Ag2LiCl2Br(11-20) (space group P3m1, #156) (5.8 Å thick layer) was studied in LAK (remark: doubtful: it includes the strain energy of another functional's geometry), where its surface energy equals 0.3 J/m².